{"formula": "Ag2 Be1 O4 Si1", "sg": "I-4, tetragonal", "case": "ion: Ag, by: vacancy", "xc": "the learned potential PET-MAD (on structures that it relaxed and DFT didn't)", "vacancy-mediated Ag migration barrier (MLIP) [eV]": 0.35, "activation energy for silver migration in all three dimensions by the vacancy mechanism, from a machine-learned interatomic potential [eV]": 0.35}